rev-vdW-DF2 predicts that the (001) facet of NbAu2 (space group Cmcm, orthorhombic) (12.0 Å thick film) has an electronic DOS in a window of about ±0.2 eV centered on the Fermi energy of 0.574 states/eV per atom.
r2SCAN meta-GGA predicts that a substitutional iron impurity at the ruthenium site in Ca2La2Ru (space group P2/m, monoclinic) (1-in-6 replacement) (remark: doubtful: the cells may differ in a second way, such as a distortion that only some of them made, so their differences needn't come from the stated change) has a substitution energy of 1.6 eV.
HSE06 hybrid DFT gives a neutral K vacancy in K2Te5 (space group C2/m) (28-atom cell) a theoretical maximum gap around the Fermi energy of 0.767 eV and a theoretical energy separation between the highest filled and lowest empty states of 0.000 eV.
HISS+SOC gives the (001) surface of Ca2LaSbO6 (space group P21/c) (16.5 Å film) (remark: doubtful: the cells may differ in a second way, such as a distortion that only some of them made, so their differences needn't come from the stated change) a theoretical smallest valence-to-conduction band gap at the same k-point of 5.099 eV.